DFT results

Crystal	Symmetry	Functional	Calculated E_g (DD-RSH-CAM) [eV]
stannite-type CuInS₄Zn₂	-	DD-RSH-CAM	2.74
InSiS3	P-31m	DD-RSH-CAM	2.47
In2SiS3	P-1	DD-RSH-CAM	2.02
monoclinic Ag₂CdS₃SeSn	Cm	DD-RSH-CAM	1.49
triclinic NaC₅H₂O₅N₃·2H₂O	P1̄	DD-RSH-CAM	5.52
rhombohedral Ba₃O₆Se	R3̄	DD-RSH-CAM	6.49
KInTe2	I4/mcm	DD-RSH-CAM	2.02
orthorhombic GaNO₂Zn₂	Cmc2₁	DD-RSH-CAM	3.48